Calculated properties

r2SCAN predicts that NiGeO3 (space group R-3) has a density of 6.21 g/cm3, an energy relative to competing phases of 28 meV per atom and a cohesive energy of the solid of 4.98 eV atom⁻¹. r2SCAN predicts that tetragonal NaLu(SO4)2 (space group I-4) has a density of 5.07 g/cm3, an energy relative to competing phases of 72 meV per atom and a cohesive energy of the solid of 4.98 eV atom⁻¹. r2SCAN gives MnIn8(PF6)7F6 (space group P1) a density of 3.67 g/cm3, an energy relative to competing phases of 88 meV per atom and a cohesive energy of the solid of 3.98 eV atom⁻¹. r²SCAN+rVV10 predicts that tetragonal Ag2HgGeTe4 (space group I-42m) has a density of 6.56 g/cm3, an energy relative to competing phases of 12 meV per atom and a cohesive energy of the solid of 2.73 eV atom⁻¹.